First-principles data

Crystal  Case  Functional  Minimum intra-cluster Ta-Ta bond length [Å]  Shortest distance to a surface W atom [Å]  Q_Bader of the cluster [e]  net spin magnetization of the cluster by Hirshfeld partitioning [μB]  Energy to detach the cluster from the support with its shape held frozen (positive if bound) [eV]
a 3-atom Ta cluster on W(110)  lowest flat-lying form  r2SCAN+rVV10  2.74  2.54  0.72  0.0  15.92